DFT results

bare monoclinic HfO2(-111), surface Hf atom (bonded to 6 O, and to O of the adsorbate; 1.4 Å below the adsorbate-free surface's top heavy atom; one of 3 alike) beside intact adsorbed dicobalt hexacarbonyl tert-butylacetylene, coverage 0.76 per nm²; r2SCAN on r2SCAN+rVV10 geometries (remark: at best metastable, as a reacted form is lower); Q$_{Bader}$ of Hf (ground state) 2.65 e